DFT results

Within r2SCAN+rVV10, Ni3S4 (space group No. 227) (remark: with most of the surface rearranged) is found to have a crystal elongation from the Wulff construction of 1, a particle flatness (Wulff model) of 1, an area-averaged γ of the equilibrium crystal shape (ECS) of 0.949 J/m² and a formation energy at a particle size of 5 nm of -0.393 eV/atom. Al4C6Hf3 (space group No. 166) was studied in r2SCAN, where its crystal elongation from the Wulff construction equals 1, its particle flatness (Wulff model) equals 1.541, its surface area fraction of the dominant form on the equilibrium crystal shape equals 62 %, its area-averaged γ of the equilibrium crystal shape (ECS) equals 1.56 J/m², its formation energy at a particle size of 5 nm equals -0.444 eV/atom and its sphericity of the equilibrium crystal shape equals 0.82.